Calculated properties

zinc-blende InP (space group F-43m), Mg on In's site next to O on P's site, charge 0, atom: Mg with 1 O at 2.09 Å and 3 P at 2.57 Å, part of the defect by PBEsol ΔSCF on r2SCAN geometries (remark: such values missed their lab check, which had only other elements; one k-point can split like atoms by about 0.3 eV; the frozen core may make Mg's shifts 10 to 20% too large) -> core-level Mg 2p binding-energy shift (relative to Mg on In's site at charge -1) 0.98 eV